Formula & Space group & System & Functional & Remark & γ$_{surf}$ [J/m²] \\
\hline
CaMgGe & Pnma & (100) surface, 14.8 Å film & MACE-MPA-0+D3(BJ) (machine-learned potential) & - & 1.1 \\
RbAuSeS$_2$(001) surface & C2/c, no. 15 & 13.7 Å thin film & LDA & doubtful: it includes the strain energy of another functional's geometry & 0.3 \\
ordered Sc$_{0.75}$In$_{0.25}$N(001) surface & Pmmn, no. 59 & 12.7 Å thin film & r²SCAN & - & 2.0 \\
Ba$_2$SnBi$_2$(100) surface & P4/mbm, no. 127 & 8.4 Å thin film & GGA-PBEsol & doubtful: the reference from which the result counts may be unsound & 0.5 \\
Ti$_2$PtAl$_3$(010) surface & Cmmm, no. 65 & 12.0 Å thin film & GGA-PBEsol & - & 2.0 \\
Sc$_3$Pd$_2$Cu(10$\bar{1}$0) surface & P$\bar{3}$m1, no. 164 & 4.0 Å thin film & MACE-MPA-0 (machine-learned potential) & - & 1.3 \\
ScZrGe$_4$(010) surface & Amm2, no. 38 & 3.8 Å thin film & GGA-PBEsol & - & 1.6 \\
Au$_5$Ga$_2$Ge$_2$(100) surface & C2/m, no. 12 & 10.7 Å thin film & r²SCAN & - & 0.6 \\
ScPt2In & P4/mmm & (110) surface, 21.9 Å film & HSE & doubtful: it includes the strain energy of another functional's geometry & 1.0 \\
TaNb$_6$Ru$_7$(100) surface & C2/m, no. 12 & 9.2 Å thin film & BEEF-vdW & doubtful: it includes the strain energy of another functional's geometry & 2.7 \\
uranium monosilicide(010) surface & Pnma, no. 62 & 5.2 Å thin film & GGA-PBEsol & - & 1.5 \\
U2Co2In & P4/mbm & (100) surface, 3.7 Å film & GGA-PBEsol & - & 1.9 \\